Compound, Symmetry, Theory, Result
Sc₄Co₃Cu, "P4/mmm, No. 123", DFT (r2SCAN), plasma frequency 4.25 eV; Fermi velocity vF (rms) 4.93 ×10⁵ m/s; ρ0λ product 14.9 ×10⁻¹⁶ Ω m²; min. plasma freq. 3.94 eV; maximum plasma frequency 4.40 eV; ρλ along the most favorable axis 13.5 ×10⁻¹⁶ Ω m²
CuFeTeO₆, "P4₂nm, No. 102", hybrid DFT (HSE06), size of the largest magnetic moment inside any iron atomic sphere 4.01 Bohr magnetons; size of the largest magnetic moment inside any copper atomic sphere 1.11 Bohr magnetons
Cs₂Rb₃AuP₂, "P6₃/mmc, No. 194", r2SCAN+rVV10 shifted to the HSE06 gap, refractive index n (λ → ∞) 2.51; ion-clamped dielectric constant 6.30; optical constant n at 589 nm 2.57; long-wavelength birefringence 0.594; optical birefringence at 589 nm 0.357; photon energy at which the direct absorption coefficient reaches 1 μm⁻¹ 1.48 eV
Cs₃Rb₂NpF₉, "P3̄m1, No. 164", hybrid DFT (HSE06), theoretical minimum vertical gap between the valence and conduction bands 4.20 eV
Y₂CrPt₃Ge₄, "P4̄m2, No. 115", DFT (r2SCAN), average net Bader charge per Y atom 1.81 e; average net Bader charge per Cr atom 0.72 e; average net Bader charge per Pt atom -1.41 e; average net Bader charge per Ge atom -0.03 e
YRuB2, Pnma, DFT (r2SCAN), volume 12 Å³ per atom
Hf₂Zn₃Ga₃, "Pmmm, No. 47", DFT (r2SCAN), "unscreened intraband plasma energy 5.51 eV; minimum principal-axis bare plasma energy ħω_p,min 5.08 eV; ħω of the lowest plasmon 15.86 eV; solar absorptance at zero transmittance 45 %; visible light transmittance of a 10 nm film 15 %; bandwidth of hyperbolic dispersion 0.00 eV"
NdZnIn, "P6₃/mmc, No. 194", DFT (r2SCAN), Nd 5d PDOS per atom integrated over occupied states 2.3; centroid of the occupied Nd 5d PDOS (EF = 0) -1.77 eV; Zn 3d PDOS per atom integrated over occupied states 9.9; centroid of the occupied Zn 3d PDOS (EF = 0) -7.30 eV; In 5s PDOS per atom integrated over occupied states 1.3; centroid of the occupied In 5s PDOS (EF = 0) -5.72 eV
K₇Ta(SO₄)₆, "R3̄, No. 148", r2SCAN shifted to the HSE06 gap, photon energy at which the direct absorption coefficient reaches 1 μm⁻¹ 5.33 eV; theoretical onset energy in excess of the band gap Eg 0.01 eV; photon energy at which the direct absorption coefficient reaches 10 μm⁻¹ 5.65 eV; absorption coefficient at 589 nm from direct transitions 0.00 per μm; ideal solar cell efficiency for a 0.5 μm thick absorber with direct absorption only 0.0 %
KCu₂Se₂, "I4/mmm, No. 139", DFT (r2SCAN), "unscreened intraband plasma energy 2.65 eV; minimum principal-axis bare plasma energy ħω_p,min 1.20 eV; ħω of the lowest plasmon 1.53 eV; width of the transparent region above the plasmon frequency 0.43 eV; solar absorptance at zero transmittance 68 %; visible light transmittance of a 10 nm film 76 %"
Ti₂VAuC, "P4/mmm, No. 123", DFT (r2SCAN), Ti 3d PDOS per atom integrated over occupied states 2.8; centroid of the occupied Ti 3d PDOS (EF = 0) -2.22 eV; V 3d PDOS per atom integrated over occupied states 3.8; centroid of the occupied V 3d PDOS (EF = 0) -1.88 eV; Au 5d PDOS per atom integrated over occupied states 9.5; centroid of the occupied Au 5d PDOS (EF = 0) -5.06 eV
CaYAgTeSe₂, "Cmcm, No. 63", r2SCAN+rVV10, shortest Ag–Se bond length 2.60 Å; shortest Ag–Te bond length 2.75 Å; shortest Y–Se bond length 2.89 Å; shortest Ca–Se bond length 3.09 Å
thiospinel ZnCr₂S₄, -, DFT (r2SCAN), C11 145 GPa; C12 72.0 GPa; C44 55.9 GPa
CsRb₂SiF₇, "P4/mbm, No. 127", DFT (r2SCAN), shear modulus μ 15.6 GPa; modulus of elasticity in tension 40.1 GPa; Poisson's ratio 0.28; ρ 4.09 g/cm3; bulk modulus 30.5 GPa; Ranganathan–Ostoja-Starzewski anisotropy index 0.30
Co₅Pt, "Cm, No. 8", DFT (r2SCAN), average Bader volume of Co 10.7 Å³; average Bader volume of Pt 16.3 Å³
K2Tl2PtO6, C2/m, DFT (r2SCAN), average Bader volume of K 19.3 Å³; average Bader volume of Tl 17.2 Å³; average Bader volume of Pt 12.6 Å³; average Bader volume of O 14.4 Å³
Li₃P₁₁, "Cm, No. 8", DFT (r2SCAN), hole effective mass at 11° from the a axis 0.45 m_0; b-axis hole effective mass 0.85 m_0; hole effective mass at 11° from the normal to the ab plane 1.3 m_0
RbCrSnTe3, P21/m, r2SCAN+rVV10, energy above hull (E_hull) 22 meV per atom; atomisation energy per atom 3.21 eV per atom; ρ 5.27 g/cm3; spin-orbit-corrected formation energy per atom -0.609 eV per atom
Cs₃Rb₃CdBr₈, "R3̄m, No. 166", r2SCAN+rVV10, electron DOS mass mde 0.52 m_0; electron effective density of states (Nc) at 300 K 9.4e+18 per cm³; energy offset of the second conduction band from the first 1.59 eV; hole effective mass 27 m_0; mh* (DOS) 21 m_0; effective density of states in the valence band at 300 K 2.5e+21 per cm³
CrNi₆Sn, "P4/mmm, No. 123", DFT (r2SCAN), log-log slope of magnetic moment versus volume 1.90; bulk modulus 191 GPa
Hf₂CoNi, "Fm3̄m, No. 225", DFT (r2SCAN), Hf 5d PDOS per atom integrated over occupied states 3.2; centroid of the occupied Hf 5d PDOS (EF = 0) -2.60 eV; Co 3d PDOS per atom integrated over occupied states 7.8; centroid of the occupied Co 3d PDOS (EF = 0) -2.41 eV; Ni 3d PDOS per atom integrated over occupied states 8.8; centroid of the occupied Ni 3d PDOS (EF = 0) -2.35 eV
La₂Ni₄AuSi₃, "P4̄m2, No. 115", DFT (r2SCAN), La 5d PDOS per atom integrated over occupied states 2.3; centroid of the occupied La 5d PDOS (EF = 0) -2.93 eV; La 4f PDOS per atom integrated over occupied states 0.2; centroid of the occupied La 4f PDOS (EF = 0) -2.00 eV; Ni 3d PDOS per atom integrated over occupied states 8.9; centroid of the occupied Ni 3d PDOS (EF = 0) -1.96 eV
Fe4Zn9, I-43m, r2SCAN + SOC, spin magnetization μ₀M 0.68 T
La6PdGa2, P-62m, DFT (r2SCAN), electronic density of states at the Fermi level N(EF) 0.65 per eV per atom